DFT results

Within r2SCAN meta-GGA, Pd₈Sn₂Bi in No. 71 is found to have a per-atom electron population of the occupied Bi(6s) states of 1.7, a centroid of the occupied Bi 6s PDOS (EF = 0) of -11.57 eV, a per-atom electron population of the occupied Bi(6p) states of 3.1 and a centroid of the occupied Bi 6p PDOS (EF = 0) of -4.36 eV.
Mn5Si3 in I4/mcm was studied in r2SCAN meta-GGA, where its per-atom electron population of the occupied Mn(3d) states equals 5.8, its centroid of the occupied Mn 3d PDOS (EF = 0) equals -2.59 eV, its per-atom electron population of the occupied Si(3p) states equals 3.2 and its centroid of the occupied Si 3p PDOS (EF = 0) equals -4.08 eV.
fibrous red phosphorus (P) was studied in r²SCAN+rVV10, where its per-atom electron population of the occupied P(3p) states equals 3.3 and its occupied P 3p band center relative to the valence band maximum equals -3.73 eV.
Within r²SCAN+U, RbMg₄Mn₆O₁₅ in No. 229 is found to have a per-atom electron population of the occupied Rb(4p) states of 6.0, a centroid of the occupied Rb 4p PDOS (EF = 0) of -10.45 eV, a per-atom electron population of the occupied Mn(3d) states of 4.9, a centroid of the occupied Mn 3d PDOS (EF = 0) of -4.80 eV, a per-atom electron population of the occupied O(2p) states of 5.1 and a centroid of the occupied O 2p PDOS (EF = 0) of -4.16 eV.
Within r²SCAN+U+rVV10, CsK₂MnBr₅ in No. 140 is found to have a per-atom electron population of the occupied Cs(5p) states of 6.0, an occupied Cs 5p band center relative to the valence band maximum of -6.78 eV, a per-atom electron population of the occupied K(3p) states of 6.0, an occupied K 3p band center relative to the valence band maximum of -12.35 eV, a per-atom electron population of the occupied Mn(3d) states of 5.2 and an occupied Mn 3d band center relative to the valence band maximum of -3.16 eV.
Ti₄Nb₅In₂ in No. 12 was studied in r2SCAN meta-GGA, where its per-atom electron population of the occupied Ti(3d) states equals 2.8, its centroid of the occupied Ti 3d PDOS (EF = 0) equals -1.24 eV, its per-atom electron population of the occupied Nb(4d) states equals 4.4, its centroid of the occupied Nb 4d PDOS (EF = 0) equals -1.58 eV, its per-atom electron population of the occupied In(5s) states equals 1.1 and its centroid of the occupied In 5s PDOS (EF = 0) equals -6.22 eV.
Within r2SCAN meta-GGA, LaY₂Ni₆ in No. 191 is found to have a per-atom electron population of the occupied La(5d) states of 2.4, a centroid of the occupied La 5d PDOS (EF = 0) of -2.63 eV, a per-atom electron population of the occupied La(4f) states of 0.2, a centroid of the occupied La 4f PDOS (EF = 0) of -1.86 eV, a per-atom electron population of the occupied Y(4d) states of 2.1 and a centroid of the occupied Y 4d PDOS (EF = 0) of -2.50 eV.
Within r2SCAN meta-GGA, Sc2CoPtC in P4/mmm is found to have a per-atom electron population of the occupied Sc(3d) states of 1.8, a centroid of the occupied Sc 3d PDOS (EF = 0) of -2.75 eV, a per-atom electron population of the occupied Co(3d) states of 7.6, a centroid of the occupied Co 3d PDOS (EF = 0) of -2.62 eV, a per-atom electron population of the occupied Pt(5d) states of 9.1 and a centroid of the occupied Pt 5d PDOS (EF = 0) of -3.38 eV.
ordered MnCo₂Ga₀.₅Al₀.₅ in No. 123 was studied in r2SCAN meta-GGA, where its per-atom electron population of the occupied Mn(3d) states equals 5.7, its centroid of the occupied Mn 3d PDOS (EF = 0) equals -2.14 eV, its per-atom electron population of the occupied Co(3d) states equals 8.0, its centroid of the occupied Co 3d PDOS (EF = 0) equals -1.63 eV, its per-atom electron population of the occupied Ga(4s) states equals 1.2 and its centroid of the occupied Ga 4s PDOS (EF = 0) equals -7.43 eV.
MgPd₁₄Ag in No. 38 was studied in r2SCAN meta-GGA, where its per-atom electron population of the occupied Pd(4d) states equals 9.3, its centroid of the occupied Pd 4d PDOS (EF = 0) equals -2.48 eV, its per-atom electron population of the occupied Ag(4d) states equals 9.8 and its centroid of the occupied Ag 4d PDOS (EF = 0) equals -4.53 eV.
Pb₄SnSe₅ in No. 166 was studied in r²SCAN+rVV10, where its per-atom electron population of the occupied Se(4p) states equals 4.6 and its occupied Se 4p band center relative to the valence band maximum equals -2.82 eV.
BaSr₃Ca₂ in No. 123 was studied in r2SCAN meta-GGA, where its per-atom electron population of the occupied Ba(5p) states equals 6.0 and its centroid of the occupied Ba 5p PDOS (EF = 0) equals -14.60 eV.